Simulation summary

At the DFT (LDA) level, a neutral Te vacancy (site 3 of 3) in PbZrTe3 (R3m) (35-atom cell) shows a density of states within about 0.4 eV of the Fermi level of 0.336 states/eV per atom.

According to TPSS, an Al(Si) center (site 5 of 7) in Pt₅Co₃GeSi₇ (Pm, No. 6) (14.3% Al-doped) has a density of states within about 0.4 eV of the Fermi level of 0.245 states/eV per atom.

At the AM05 level, Hg2PbSnS4 (Cmmm) shows a density of states within about 0.4 eV of the Fermi level of 0.244 states/eV per atom.

According to DFT (PBE), B2 CoFe (Pm-3m) (remark: doubtful) has a density of states within about 0.4 eV of the Fermi level of 0.789 states/eV per atom and a spin polarisation near the Fermi level of -59.58 %.

At the vdW-DF-C09 level, Pd substituting for Pt in PtNiSi (F-43m) (1 in 8) shows a density of states within about 0.4 eV of the Fermi level of 0.444 states/eV per atom.

At the DFT (PBE) level, a Cd(Al) center in AlCuCo (F-43m, No. 216) (sublattice concentration 1/8) (remark: doubtful) shows a density of states within about 0.4 eV of the Fermi level of 1.123 states/eV per atom, a spin polarisation near the Fermi level of -50.72 % and a net spin moment of the cell of 6.318 μB.

According to optB86b-vdW, NiPdPtCo (Pmmm, No. 47) has a density of states within about 0.4 eV of the Fermi level of 1.429 states/eV per atom, a spin polarisation near the Fermi level of -61.71 % and a largest spin moment on one atom of 1.937 μB.

According to SCAN, a V(N)[0] center in Ta₄CN (P-3m1, No. 164) (calculated in a cell of 24 atoms) has a density of states within about 0.4 eV of the Fermi level of 0.488 states/eV per atom.

According to DFT (PBEsol), a V(Si)[0] center in Zn₃LaSi₂ (P6/mmm, No. 191) (calculated in a cell of 36 atoms) has a density of states within about 0.4 eV of the Fermi level of 0.429 states/eV per atom.

According to DFT (PBE), a V(Hf)[0] center (site 3 of 3) in TiHfN₂ (P1, No. 1) (calculated in a cell of 24 atoms) has a density of states within about 0.4 eV of the Fermi level of 0.341 states/eV per atom.

At the optB86b-vdW level, a Sb(S) center (next to 3 Ta) in MoTaS₄ (P-6m2, No. 187) (sublattice concentration 1/16) shows a density of states within about 0.4 eV of the Fermi level of 0.313 states/eV per atom.

At the DFT (PBE) level, khatyrkite (CuAl₂) shows a density of states within about 0.4 eV of the Fermi level of 0.340 states/eV per atom.

According to DFT (LDA), AgLi (R-3m, No. 166) has a density of states within about 0.4 eV of the Fermi level of 0.279 states/eV per atom.

At the DFT (PBEsol) level, a Hᵢ[0] center in fcc ruthenium (calculated in a cell of 27 atoms) shows a density of states within about 0.4 eV of the Fermi level of 0.954 states/eV per atom.

According to vdW-DF2, a P(Se) center in VMoS₃Se (P3m1, No. 156) (sublattice concentration 1/4) has a density of states within about 0.4 eV of the Fermi level of 0.436 states/eV per atom, a spin polarisation near the Fermi level of -27.54 % and a largest spin moment on one atom of 0.845 μB.

At the DFT (PBE) level, a Ta(Ti) center (site 1 of 2) in Ti₄Si₃Ge (P2/m, No. 10) (6.25% Ta-doped) shows a density of states within about 0.4 eV of the Fermi level of 0.574 states/eV per atom.